Computed values

Q: What does PBE0-D3(BJ) give for the gas-phase reaction Pd(OAc)2 → Pd(OAc) + OAc?
A: The r(Pd-O), leaving ligand, reactant geometry is 2.031 Å, the summed Wiberg-Mayer bond order to the departing ligand is 0.80, the Bader charge of the leaving ligand in the reactant is -0.47 e and the electronic dissociation energy to unrelaxed fragments is 362 kJ mol⁻¹.

Q: What does PBE0-D3(BJ) give for the gas-phase reaction Pd(acac)2 → Pd(acac) + acac (acac: acetylacetonato)?
A: The r(Pd-O), leaving ligand, reactant geometry is 1.977 Å, the summed Wiberg-Mayer bond order to the departing ligand is 0.80, the Bader charge of the leaving ligand in the reactant is -0.50 e and the electronic dissociation energy to unrelaxed fragments is 419 kJ mol⁻¹.